Calculated properties

Compound  Symmetry  Case  Theory  Density of states N(E) averaged over approximately E_F ± 0.4 eV [states/eV per atom]
Sn4GeSi3  R3m, #160  biaxially strained by +1% in the (0001) plane  GGA-PBEsol  0.193
Pt2ZrSe6  P-3m1, #164  -  GFN1-xTB (tight binding)  0.600